Simulation summary

## diamond cubic Si (space group Fd-3m), vacancy of Si next to interstitial H, charge +1, C3v symmetry, local vibrational mode: the highest of 2, mainly a stretch of Si-H
RPBE at r2SCAN's lattice results
harmonic mode frequency ω (64-site supercell, Brillouin zone sampled at one point): 2090 cm⁻¹